Calculated properties

Crystal & Case & Method & Remark & Result \\
\hline
the aqueous cleavage of the Si-O bond of SiF3-OSi(OH)2F (a cluster model of SiO2) by water (helped by H3PO4) & 3 further explicit waters, etchant at 1 mol/L, associative path & LC-ωPBE-D3(BJ)/SMD//B3LYP-D4 & this method missed its lab check & G_rel of the reactant complex (RC) at 25 °C, with the infinitely separated reactants set to zero 6.4 kJ mol⁻¹; relative free energy ΔG of the adduct IM1 at 25 °C (separated reactants taken as zero) 12.6 kJ mol⁻¹; Gibbs energy ΔG of transition state 2 (transfer of hydrogen) relative to the infinitely separated reactants at 25 °C 22.8 kJ mol⁻¹; Gibbs free energy change from the separated reactants to the second intermediate, an adduct, at 25 °C 8.4 kJ mol⁻¹; Gibbs free energy of TS3 (Si-O bond cleavage and H transfer) relative to the separated reactants at 25 °C 38.6 kJ mol⁻¹; ΔG of the product complex vs. separated reactants (25 °C) 28.8 kJ mol⁻¹ \\
OH⁻ attack on GeH2(SiH3)–H (molecular model of SiGe) in water with rupture of the Ge–H bond & 3 additional explicit water molecules, 1 M etchant, direct pathway without adduct formation & ωB97M-V/SMD//B3LYP-D4 & this method missed its lab check & G_rel of the reactant complex (RC) at 25 °C, with the infinitely separated reactants set to zero 29.2 kJ mol⁻¹; Gibbs free energy of the intermediate (bond cleaved, new group on the central atom) relative to the separated reactants at 25 °C 115.3 kJ mol⁻¹; Gibbs energy ΔG of transition state 2 (transfer of hydrogen) relative to the infinitely separated reactants at 25 °C 120.5 kJ mol⁻¹; ΔG of the product complex vs. separated reactants (25 °C) 22.6 kJ mol⁻¹ \\
aqueous-phase Si–H bond breaking induced by the OH⁻ ion in the Si native-oxide model cluster Si(OSiH3)2(SiH3)–H & 3 additional explicit water molecules, 1 M etchant, associative mechanism & LC-ωPBE-D3(BJ)/SMD//B3LYP-D4 & this method missed its lab check & G_rel of the reactant complex (RC) at 25 °C, with the infinitely separated reactants set to zero 39.3 kJ mol⁻¹; free energy of TS1 (Si–O formation with H transfer) relative to the isolated reactants at 25 °C 43.1 kJ mol⁻¹; Gibbs energy of the addition intermediate at 25 °C measured from the isolated reactants 0.8 kJ mol⁻¹; TS2 free energy referenced to the infinitely separated reactants (Si–H bond rupture and 2-fold H transfer, 25 °C) 36.5 kJ mol⁻¹; ΔG of the product complex vs. separated reactants (25 °C) -105.0 kJ mol⁻¹ \\
HF attack on cluster-modeled low-k organosilicate (Si(OH)2F-CH3) in water with Si-C bond rupture & 3 additional explicit water molecules, 1 M etchant, associative mechanism & ωB97M-V/SMD//B3LYP-D4 & this method missed its lab check & G_rel of the reactant complex (RC) at 25 °C, with the infinitely separated reactants set to zero 20.2 kJ mol⁻¹; free energy of TS1 (Si–F formation with H transfer) relative to the isolated reactants at 25 °C 50.4 kJ mol⁻¹; Gibbs energy of the addition intermediate at 25 °C measured from the isolated reactants 41.7 kJ mol⁻¹; Gibbs free energy change from the separate reactants to transition state 2 (Si–C bond rupture with 2 H transfers) at 25 °C 150.4 kJ mol⁻¹; ΔG of the product complex vs. separated reactants (25 °C) -89.0 kJ mol⁻¹ \\
the aqueous oxidation of the Ga-P bond of Ga(OH)2(H2O)-PH2 (a cluster model of GaP) by Br2 & 3 further explicit waters, etchant at 1 mol/L, multistep oxidation & ωB97M-V/SMD//B3LYP-D4 & this method missed its lab check; includes the metal's uptake of water; the metal may hold too few waters & G_rel of the reactant complex (RC) at 25 °C, with the infinitely separated reactants set to zero 10.1 kJ mol⁻¹; Gibbs energy of the first intermediate relative to the separated reactants (with the bond whole and no new group other than water on the metal after the oxidant has split, 25 °C) -136.1 kJ/mol; Gibbs energy of the second intermediate relative to the separated reactants (with the bond whole and no new group other than water on the metal after the oxidant has split, 25 °C) -152.7 kJ/mol; Gibbs energy of the third intermediate relative to the separated reactants (with the bond whole and a new group other than water on the metal after the oxidant has split, 25 °C) -164.3 kJ/mol; ΔG(isolated reactants → Ga–P cleavage TS4) at 25 °C -157.0 kJ mol⁻¹; ΔG of the product complex vs. separated reactants (25 °C) -270.6 kJ mol⁻¹ \\
cleavage of the Si–O bond by the oxygen atom of NH2OH in a Si(OH)3-OSiH3 cluster representing SiO2 in water & 3 additional explicit water molecules, 1 M etchant, associative mechanism & ωB97M-V/SMD//B3LYP-D4 & this method missed its lab check & G_rel of the reactant complex (RC) at 25 °C, with the infinitely separated reactants set to zero 13.7 kJ mol⁻¹; Gibbs free energy of the first transition state (Si-O bond formation) relative to the separated reactants at 25 °C 46.0 kJ mol⁻¹; relative free energy ΔG of the adduct IM1 at 25 °C (separated reactants taken as zero) 34.0 kJ mol⁻¹; Gibbs free energy change from the separated reactants to the second intermediate, an adduct, at 25 °C 86.7 kJ mol⁻¹; ΔG of the product complex vs. separated reactants (25 °C) 42.2 kJ mol⁻¹ \\
acid hydrolysis of the Si–N bond in the SiCN cluster model Si(OH)3-NHSi(CH3)3 by aqueous H3O⁺ & 3 additional explicit water molecules, 1 M etchant, associative mechanism & ωB97M-V/SMD//B3LYP-D4 & this method missed its lab check & G_rel of the reactant complex (RC) at 25 °C, with the infinitely separated reactants set to zero 1.7 kJ mol⁻¹; Gibbs energy of the addition intermediate at 25 °C measured from the isolated reactants 11.5 kJ mol⁻¹; ΔG‡ of TS2 (Si–N scission with 2 H transfers, 25 °C) measured from the separated reactants 40.4 kJ mol⁻¹; ΔG of the product complex vs. separated reactants (25 °C) -58.0 kJ mol⁻¹ \\
Ga–P bond cleavage in Ga(OH)2(H2O)-PH2 (a cluster model of GaP) by OH⁻ in aqueous solution & 3 additional explicit water molecules, 1 M etchant, hydrolysis & PBE0-D3(BJ)/SMD//B3LYP-D4 & this method missed its lab check; includes the metal's uptake of water; the metal may hold too few waters & G_rel of the reactant complex (RC) at 25 °C, with the infinitely separated reactants set to zero -53.1 kJ mol⁻¹; ΔG‡ of the first step (concerted Ga–O formation and Ga–P cleavage) measured from the separated reactants at 25 °C 35.9 kJ mol⁻¹; Gibbs energy of the intermediate relative to the separated reactants (with the bond broken and no new group other than water on the metal, 25 °C) 16.9 kJ/mol; ΔG of the product complex vs. separated reactants (25 °C) -51.2 kJ mol⁻¹ \\